DFT results

tin disulfide (001) surface in No. 227, 5.2 Å thick layer; PBEsol; mean nearest-neighbor separation 2.476 Å; distance between the top and bottom atomic planes of the slab 2.937 Å; minimum atomic pair distance r_min 2.460 Å